{"formula": "TaNbIn", "sg": "I4mm, no. 107", "xc": "GGA-PBEsol", "remark": "doubtful", "Drude plasma energy (along c) [eV]": 2.355}
{"formula": "MgScGa6", "sg": "P4/mmm, no. 123", "xc": "optB86b-vdW", "volume [Å³ per atom]": 17.5}